La2BiTe (space group R-3m); r2SCAN meta-GGA; modulus of rigidity (G) 29 GPa; Young's modulus 74 GPa
monoclinic La1 O1 P1 (space group P21/m); r2SCAN meta-GGA; modulus of rigidity (G) 34 GPa; Young's modulus 89 GPa
orthorhombic Ca3 Cu4 Ge4 (space group Immm); r2SCAN+rVV10; modulus of rigidity (G) 53 GPa; Young's modulus 130 GPa
hexagonal Au1 Ga1 Li1 (space group P63/mmc); r2SCAN meta-GGA; modulus of rigidity (G) 29 GPa; Young's modulus 78 GPa
grattarolaite (Fe3O3(PO4)); r2SCAN meta-GGA; modulus of rigidity (G) 54 GPa; Young's modulus 144 GPa
tetragonal Cs1 Na1 S1 (space group P4/nmm); r2SCAN meta-GGA; modulus of rigidity (G) 12 GPa; Young's modulus 30 GPa
tetragonal Ge4 Mn12 N3 (space group P4/m); r2SCAN meta-GGA; modulus of rigidity (G) 48 GPa; Young's modulus 122 GPa
tetragonal Cu1 Sc2 Si2 (space group P4/mbm); r2SCAN meta-GGA; modulus of rigidity (G) 75 GPa; Young's modulus 184 GPa
monoclinic Ga1 La12 O48 Y11 (space group Cm); r2SCAN meta-GGA; modulus of rigidity (G) 56 GPa; Young's modulus 147 GPa
beta-Ba3Y(BO3)3; r2SCAN meta-GGA; modulus of rigidity (G) 38 GPa; Young's modulus 98 GPa
trigonal Ag1 Ni1 Sn2 (space group P-3m1); r2SCAN+rVV10; modulus of rigidity (G) 39 GPa; Young's modulus 102 GPa
orthorhombic Mo1 Nb1 O4 (space group Cmmm); r2SCAN meta-GGA; modulus of rigidity (G) 78 GPa; Young's modulus 209 GPa
Pb2VO2(SeO3)2Cl (space group P21); r2SCAN meta-GGA; modulus of rigidity (G) 25 GPa; Young's modulus 61 GPa
hexagonal ordered GdMg1.5Cd0.5 (space group P63/mmc); r2SCAN meta-GGA; modulus of rigidity (G) 28 GPa; Young's modulus 71 GPa
triclinic Ag16 Ge7 O24 Ru1 (space group P1); r2SCAN meta-GGA; modulus of rigidity (G) 15 GPa; Young's modulus 42 GPa
orthorhombic ordered TiGa1.5Al0.5 (space group Cmmm); r2SCAN meta-GGA; modulus of rigidity (G) 78 GPa; Young's modulus 192 GPa
orthorhombic As3 Sc4 Se1 (space group Cmmm); DFT (PBEsol); modulus of rigidity (G) 61 GPa; Young's modulus 149 GPa
6H hexagonal perovskite Ba3Cr2MoO9; r2SCAN meta-GGA; modulus of rigidity (G) 86 GPa; Young's modulus 215 GPa
CaFeC (space group P4/nmm); r2SCAN+rVV10; modulus of rigidity (G) 40 GPa; Young's modulus 100 GPa
cubic Pb2MgTeO6; r2SCAN meta-GGA; modulus of rigidity (G) 72 GPa; Young's modulus 183 GPa
hexagonal In1 N2 Zr3 (space group P63/mmc); r2SCAN+rVV10; modulus of rigidity (G) 106 GPa; Young's modulus 264 GPa
SrCuZnAs2 (space group P3m1), no spin; r2SCAN+rVV10; modulus of rigidity (G) 27.8 GPa; Young's modulus 73.4 GPa
trigonal Pd1 Sn6 Sr2 (space group P-3m1); r2SCAN meta-GGA; modulus of rigidity (G) 21 GPa; Young's modulus 55 GPa
hexagonal C2 Hf3 Zn1 (space group P63/mmc); r2SCAN meta-GGA; modulus of rigidity (G) 104 GPa; Young's modulus 254 GPa
MgSiO3 (space group C2/c); r2SCAN meta-GGA; modulus of rigidity (G) 50 GPa; Young's modulus 130 GPa [lab value: MgSiO3 (perovskite, Pnma): shear modulus = 184.2 GPa (298 K, Voigt-Reuss-Hill average); MgSiO3 (phase not stated): Young's modulus = 90 GPa (ceramic)]
Sr5Bi3O (space group I4/mcm); r2SCAN meta-GGA; modulus of rigidity (G) 24 GPa; Young's modulus 59 GPa
monoclinic Cd1 Hg2 Te3 (space group Cc); r2SCAN meta-GGA; modulus of rigidity (G) 14 GPa; Young's modulus 37 GPa
rhombohedral Ba6 In5 N1 (space group R-3c); r2SCAN+rVV10; modulus of rigidity (G) 15 GPa; Young's modulus 38 GPa
orthorhombic As3 Na3 Pd1 (space group Pnma); r2SCAN meta-GGA; modulus of rigidity (G) 12 GPa; Young's modulus 32 GPa
hexagonal Ge6 Mn6 Y1 (space group P6/mmm); r2SCAN meta-GGA; modulus of rigidity (G) 97 GPa; Young's modulus 233 GPa
rhombohedral Hf3 O1 (space group R-3c); r2SCAN meta-GGA; modulus of rigidity (G) 85 GPa; Young's modulus 217 GPa
cubic Ba3 Mg1 O1 (space group Pm-3m); r2SCAN+rVV10; modulus of rigidity (G) 14 GPa; Young's modulus 36 GPa